Simulation summary

With HSE06 on r²SCAN geometries, we obtain for an O atom (bonded to 2 In and 2 Ga; 3.67 Å from the defect) at interstitial H (charge -1; as H on metal; nearest metals Zn at 1.7 Å, Ga at 1.7 Å, Zn at 2.7 Å, Ga at 3.2 Å and Ga at 3.2 Å) in am-InGaZnO4 (remark: such values missed their lab check; a learned potential made the glass; usually not the lowest form at this charge) a C_Q (e²qQ/h) of ¹⁷O of 2.82 MHz.